DFT results

| Crystal | Space group | System | Method | Ionization potential (IP) [eV] | experiment |
|---|---|---|---|---|---|
| MoO3 | Cmcm | (010) surface, 2 O termination above Mo, from the bulk band edges | r²SCAN | 8.29 | MoO3 (Pnma): ionisation energy = 9.5 eV |
| Bi2RuO6 | C2/m | (20-1) surface, ending in O over O, O and RuO, from the bulk band edges | r²SCAN | 5.96 | - |
| Cs2AgSbCl6 double perovskite | Fm-3m | (110) surface, a half layer of Cl termination above Cs2AgSbCl2, from the bulk band edges | r²SCAN+rVV10 | 5.72 | - |
| nine-layer rhombohedral BaRuO3 | - | (10-11) surface, BaO termination above Ba, from the bulk band edges | HSE06 | 3.12 | - |
| Ag2CdSnSe4 | I-42m | (103) surface, ending in Se over Sn, from the bulk band edges | HSE06 | 5.86 | - |
| CuBSeS | Cc | (20-1) surface, CuS termination above B, from the bulk band edges | r²SCAN | 5.03 | - |
| Na4OI2 | I4/mmm | (001) surface, I termination above Na, from the bulk band edges | HSE06 | 5.48 | - |
| cubic ZrP2O7 | Pa-3 | (100) surface, O termination above P, from the bulk band edges | HSE06 | 10.76 | - |
| NaNb6O15F | Amm2 | (010) surface, ending in Nb2O3 over O, from the bulk band edges | r²SCAN | 8.00 | - |
| LaAg(SeO4)2 | P-1 | (01-1) surface, ending in O over half a plane of O, LaSe and O, from the bulk band edges | r²SCAN | 6.59 | - |
| Hf7TiO16 | P-1 | (001) surface, 2 O termination above 2 Hf, 2 O, 2 O, 2 Hf and 2 O, from the bulk band edges | r²SCAN | 6.80 | - |
| Ni2GaSbO6 | R3 | (11-20) surface, O termination above O and O, from the bulk band edges | HSE06 | 8.53 | - |
| lacunar spinel GeV4S8 | - | (110) surface, S termination above a half layer of S and V, from the bulk band edges | r²SCAN | 5.37 | - |
| α-NaSbS2 | - | (110) surface, Na termination above S, from the bulk band edges | r²SCAN | 4.17 | - |
| LaAuSe2 | Pbcm | (110) surface, Se termination above La, from the bulk band edges | r²SCAN+rVV10 | 4.98 | - |
| Ca5Si2O8(CO3) | P21/c | (100) surface, ending in half a plane of Ca over O, O, O, Ca, SiO, SiO, Ca, O, O, O, 2 Ca and O, from the bulk band edges | r²SCAN | 4.51 | - |
| CrBO3 | R-3c | (01-12) surface, ending in half a plane of BO over O, from the bulk band edges | r²SCAN+U | 7.81 | - |
| PbC2O4·2H2O | Pnma | (011) surface, H (out of OH) termination above O (out of OH) and H, from the bulk band edges | r²SCAN+rVV10 | 6.02 | - |
| KC6O3NH2Cl2 | P-1 | (01-1) surface, a half layer of Cl termination above H, from the bulk band edges | HSE06 | 5.53 | - |
| Ag2ZnGeTe4 | I-4 | (112) surface, a half layer of Te termination above Ag2ZnGe, from the bulk band edges | HSE06 | 6.11 | - |
| Ce4NS3Cl3 | Cmc2_1 | (010) surface, S termination above 2 Cl, from the bulk band edges | r²SCAN | 4.47 | - |
| Na4UO5 | I4/m | (110) surface, ending in Na over O, from the bulk band edges | HSE06 | 5.35 | - |
| PbBiVO5 | C2/m | (11-1) surface, Pb termination above O, from the bulk band edges | r²SCAN | 5.16 | - |
| Ba2MgAs2 | Cmc2_1 | (010) surface, Ba termination above As, from the bulk band edges | r²SCAN+rVV10 | 2.99 | - |